{"compound": "Nb3Au2", "space_group": "I4/mmm", "system": "Co_Au defect, x_Co = 10%", "method": "HSE06", "N(E) within ~0.4 eV of EF [states/eV per atom]": 0.531}
{"compound": "Ag2CuAl2", "space_group": "R-3m", "system": "V_Al^{0} defect, supercell size: 35 atoms", "method": "r2SCAN", "N(E) within ~0.4 eV of EF [states/eV per atom]": 0.303}
{"compound": "TaNiSi", "space_group": "P-62m", "method": "optB88-vdW", "N(E) within ~0.4 eV of EF [states/eV per atom]": 0.676}
{"compound": "A15 Ti3Ir", "space_group": "Pm-3n", "system": "Sb_Ti defect, 1 of 24 replaced", "method": "v2-sregTM", "N(E) within ~0.4 eV of EF [states/eV per atom]": 1.240}
{"compound": "Ti4Ir3", "space_group": "P-1", "system": "V_Ti^{0} defect (site 5 of 5), supercell size: 28 atoms", "method": "PBEsol", "N(E) within ~0.4 eV of EF [states/eV per atom]": 0.828}
{"compound": "SrMg5Y4", "space_group": "P4/mmm", "system": "neutral Mg vacancy (site 3 of 3), 40-atom cell", "method": "PBEsol", "N(E) within ~0.4 eV of EF [states/eV per atom]": 1.059}
{"compound": "Hf2NbS3Te3", "space_group": "P3m1", "system": "Sb_Te defect (site 2 of 3), 1 of 12 replaced", "method": "rev-vdW-DF2", "N(E) within ~0.4 eV of EF [states/eV per atom]": 0.445}
{"compound": "Co2PtCu4Al3", "space_group": "P3m1", "system": "Ni_Cu defect (site 4 of 4), 1 of 12 replaced", "method": "PBEsol", "N(E) within ~0.4 eV of EF [states/eV per atom]": 0.798, "spin polarization ratio near the Fermi energy [%]": -37.19, "M_tot per cell [Bohr magnetons]": 5.476, "max. atomic spin moment ms [Bohr magnetons]": 1.053}